Simulation summary

ThAu2Al2 in P4/nmm, #129 | DFT (r2SCAN) | electronic density of states near the Fermi level (within about 0.2 eV): 0.362 states/eV per atom
HfTiSi4 in Amm2, #38, -0.75% uniaxial strain parallel to [100] | revPBE | electronic density of states near the Fermi level (within about 0.2 eV): 0.245 states/eV per atom | strain energy E_s: 0.687 meV/atom | σ (uniaxial, tension positive): -1.755 GPa
1T-TiSe2, pressure: 0.5 GPa | DFT-LDA | electronic density of states near the Fermi level (within about 0.2 eV): 0.320 states/eV per atom | Fermi-surface average of v_F: 4.592 10⁵ m/s
Li3In in Fm-3m, +3% uniaxial strain along [110] | DFT (PBE) | electronic density of states near the Fermi level (within about 0.2 eV): 0.406 states/eV per atom | Fermi-surface average of v_F: 8.354 10⁵ m/s | strain energy E_s: 1.698 meV/atom | σ (uniaxial, tension positive): 1.153 GPa
HfNbSi4 in Amm2, #38 | DFT (PBE) | electronic density of states near the Fermi level (within about 0.2 eV): 0.443 states/eV per atom
alpha-WP2 | DFT (PBEsol) | electronic density of states near the Fermi level (within about 0.2 eV): 0.273 states/eV per atom
WMoTe4, 2D form | revPBE | electronic density of states near the Fermi level (within about 0.2 eV): 0.192 states/eV per atom
antifluorite Be2Si | DFT (r2SCAN) | electronic density of states near the Fermi level (within about 0.2 eV): 0.122 states/eV per atom
Ta2Nb3N5 in Cm, #8, +2% equibiaxial strain in (001) | DFT (PBEsol) | electronic density of states near the Fermi level (within about 0.2 eV): 0.073 states/eV per atom
Fe2Ni in P-3m1, #164, +2% equibiaxial strain in (0001) | WC | electronic density of states near the Fermi level (within about 0.2 eV): 1.066 states/eV per atom | Fermi-surface average of v_F: 2.758 10⁵ m/s | spin polarization around the Fermi energy: -67.67 % | maximum local spin moment: 2.622 μ_B
Sn4GeSi3 in R3m, #160, -1% equibiaxial strain in (0001) | DFT (r2SCAN) | electronic density of states near the Fermi level (within about 0.2 eV): 0.191 states/eV per atom
MoReSe4, 2D form, in-plane uniaxial ε = +0.8%, ⊥ shortest lattice translation | DFT (PBEsol) | electronic density of states near the Fermi level (within about 0.2 eV): 0.472 states/eV per atom
TiSSe in P3m1, #156 | rSCAN | electronic density of states near the Fermi level (within about 0.2 eV): 0.182 states/eV per atom | Fermi-surface average of v_F: 3.567 10⁵ m/s
Mo3N2 in R3m | DFT (PBE) | electronic density of states near the Fermi level (within about 0.2 eV): 0.542 states/eV per atom
Sn3Si7 in I-4m2, +1.5% uniaxial strain along [001], other dimensions held | DFT (PBEsol) | electronic density of states near the Fermi level (within about 0.2 eV): 0.158 states/eV per atom | strain energy E_s: 1.888 meV/atom | σ (uniaxial, tension positive): 1.673 GPa
HfRu2N3 in P-3m1, #164 | r²SCAN+rVV10 | electronic density of states near the Fermi level (within about 0.2 eV): 0.554 states/eV per atom
SiSn in Cm, +1.5% uniaxial strain along [010] | DFT (r2SCAN) | electronic density of states near the Fermi level (within about 0.2 eV): 0.032 states/eV per atom | strain energy E_s: 1.927 meV/atom | σ (uniaxial, tension positive): 1.530 GPa
NiAg3Al3 in Cm, #8 | rSCAN | electronic density of states near the Fermi level (within about 0.2 eV): 0.226 states/eV per atom
SnSiGe2 in R3m, #160, -0.5% equibiaxial strain in (10-10) | PW91 | electronic density of states near the Fermi level (within about 0.2 eV): 0.039 states/eV per atom
WC-type NbN in P-6m2, #187, -2.4% equibiaxial strain in (10-10) | DFT (PBEsol) | electronic density of states near the Fermi level (within about 0.2 eV): 0.126 states/eV per atom | average of the two in-plane principal stresses (tension taken as positive): -19.54 GPa
ZrTaNbN3 in Imm2, +1.2% biaxial strain in the (001) plane | DFT-LDA | electronic density of states near the Fermi level (within about 0.2 eV): 0.408 states/eV per atom | strain energy E_s: 5.107 meV/atom | average of the two in-plane principal stresses (tension taken as positive): 6.228 GPa
Ta3AlC in Pm-3m, #221 | revPBE | electronic density of states near the Fermi level (within about 0.2 eV): 1.343 states/eV per atom
ZrTi in Pm-3m, #221, pressure: 5 GPa | DFT (PBE) | electronic density of states near the Fermi level (within about 0.2 eV): 2.003 states/eV per atom | Fermi-surface average of v_F: 3.245 10⁵ m/s
LaAuSn in P6_3mc, #186, same cell size and shape as LaAuGe | DFT (PBE) (remark: doubtful) | electronic density of states near the Fermi level (within about 0.2 eV): 0.242 states/eV per atom
VMoGe2Si2 in F222, #22 | DFT (PBEsol) | electronic density of states near the Fermi level (within about 0.2 eV): 0.558 states/eV per atom
Fe6CoNi in Amm2, #38, +0.5% equibiaxial strain in (001) | vdW-DF | electronic density of states near the Fermi level (within about 0.2 eV): 0.928 states/eV per atom | spin polarization around the Fermi energy: -42.28 % | maximum local spin moment: 2.548 μ_B
TiNbAl2 in Pmmm | DFT (PBE) | electronic density of states near the Fermi level (within about 0.2 eV): 0.671 states/eV per atom | Fermi-surface average of v_F: 3.829 10⁵ m/s
Bi-II | DFT (PBEsol) (remark: doubtful) | electronic density of states near the Fermi level (within about 0.2 eV): 0.587 states/eV per atom | Fermi-surface average of v_F: 12.55 10⁵ m/s
WNbCN in Pm, #6 | DFT (PBEsol) | electronic density of states near the Fermi level (within about 0.2 eV): 0.510 states/eV per atom
MnFeNi in I4mm, +2.25% uniaxial strain along [001] | DFT (PBE) (remark: not the ground state) | electronic density of states near the Fermi level (within about 0.2 eV): 1.371 states/eV per atom | Fermi-surface average of v_F: 2.252 10⁵ m/s | spin polarization around the Fermi energy: 48.52 % | maximum local spin moment: 2.286 μ_B | strain energy E_s: 3.704 meV/atom | σ (uniaxial, tension positive): 4.965 GPa
MnNi2 in P-3m1 | DFT-LDA | electronic density of states near the Fermi level (within about 0.2 eV): 1.641 states/eV per atom | Fermi-surface average of v_F: 2.645 10⁵ m/s | Hill-averaged shear modulus G_H: 122.2 GPa | polycrystalline Young's modulus (Hill): 320.3 GPa | elastic tensor component C11: 474.6 GPa | elastic tensor component C12: 218.5 GPa
CuO in P4_2/mmc, #131 | DFT (PBE) | electronic density of states near the Fermi level (within about 0.2 eV): 0.553 states/eV per atom | Fermi-surface average of v_F: 2.996 10⁵ m/s